compound & space group & theory & remark & theoretical bandgap energy [eV] \\
\hline
BiSbSeTe$_{2}$ & R3m & HSE06@PBE & doubtful: the gap is so narrow that the bands may be crossed or inverted & 0.04 \\